Compound & Space group & Method & Remark & Energy relative to the Aem2 ordering [meV per atom] \\
\hline
SnSTe & Pmna, #53 & HSE06 & doubtful: it includes the strain energy of another functional's geometry & -53.87 \\